{"formula": "Ga2TeS", "sg": "P63mc, #186", "case": "(0001) plane strained biaxially by +2.4%, remaining dimensions unchanged", "xc": "HSE06+D3", "calculated minimum vertical band gap [eV]": 1.467, "strain energy [meV atom⁻¹]": 10.93, "average of the two in-plane principal stresses (tension taken as positive) [GPa]": 2.342}
{"formula": "rubidium dichloroiodide", "sg": "P63/mmc, #194", "xc": "GAM", "directionally averaged hole effective mass (harmonic mean) [m_e]": 2.194, "C11 [GPa]": 10.37, "C12 [GPa]": 8.05, "C13 [GPa]": 10.59, "C33 [GPa]": 21.21}
{"formula": "CrAsSiO", "sg": "P4/nmm, #129", "xc": "CHGNet 0.3.0 (machine-learned potential)", "remark": "doubtful: it relaxed to a cell whose proportions differ from the given one's by over 8%", "wavenumber of the lowest-lying optical phonon at the Brillouin zone centre (negative if imaginary) [cm-1]": -56.64}
{"formula": "Gd3KNa2S6", "sg": "C2/m, #12", "xc": "r2SCAN", "directionally averaged hole effective mass (harmonic mean) [m_e]": 0.542, "Hill-averaged shear modulus G_H [GPa]": 29.80, "aggregate Young's modulus Y (VRH) [GPa]": 73.55, "largest atomic spin magnetic moment [Bohr magnetons]": 6.998, "isotropic Poisson ratio (VRH)": 0.234, "longitudinal sound velocity v_l (polycrystalline) [km s⁻¹]": 4.502}
{"formula": "Mg4PdGa", "sg": "I422, #97", "xc": "HSE06", "near-Fermi-level density of states (DOS, window half-width ≈ 0.2 eV) [states/eV per atom]": 0.277, "C11 [GPa]": 67.19, "C12 [GPa]": 75.59, "C13 [GPa]": 34.08, "C33 [GPa]": 116.2, "C44 [GPa]": 30.99}
{"formula": "RbNa2TeH", "sg": "P4/mmm, #123", "xc": "DD-r2SCANH", "calculated band-gap energy [eV]": 3.44}
{"formula": "TiZrTa2Si2", "sg": "I4mm", "xc": "r2SCAN+SOC", "average volume per atom [Å³ per atom]": 17.4}
{"formula": "IrPt4", "sg": "I4/m, #87", "case": "ε_[110] = -1%, uniaxial", "xc": "HSE06", "remark": "without LO-TO splitting", "highest-frequency Γ mode without LO–TO splitting [cm-1]": 182}